free-standing Hf0.5Zr0.5O2 slab (parent phase: polar orthorhombic Pca21, orientation: (001), cation layers: 6), polar axis c, Hf and Zr in alternate planes, 1×2 cell, with 2 × (OH⁻ added on the positive face and H⁺ added on the negative face), doped with 2 Sc for Hf and 1 O vacancy per 53 Å² cell, dopants in the middle layers; LDA on r2SCAN+rVV10 geometries (remark: not checked against measurements; includes a rearrangement of a face); Sc substitution energy, bixbyite-structure Sc2O3 consumed and monoclinic HfO2 produced: 0.212 eV per Sc